First-principles data

| Crystal | Symmetry | Case | Functional | Isotropic Eliashberg Tc (r2SCAN, SOC-corrected where applicable) [K] |
|---|---|---|---|---|
| B2 PdBe | Pm-3m, No. 221 | spin-orbit: if heavy | isotropic Eliashberg theory in r²SCAN | 0.6 |